1. clean W(110), benzoic acid adsorbed, cell footprint 1.13 nm²: r2SCAN+rVV10 minimum O(molecule)–W(surface) distance 2.05 angstrom, minimum C(molecule)–W(surface) distance 2.19 angstrom, percentage elongation of the most stretched O-C bond of the adsorbate 10 %, net Bader charge on the adsorbed molecule -1.86 e